* Fe2IrSi (P4/nmm): r²SCAN density 11.43 g/cm³, ΔE vs. competing phases -22 meV atom⁻¹, E_coh 5.68 eV per atom, D(E_F) 0.25 per eV per atom
* orthorhombic Na4CdS3 (Imm2, orthorhombic): r²SCAN density 2.55 g/cm³, ΔE vs. competing phases 23 meV atom⁻¹, E_coh 2.94 eV per atom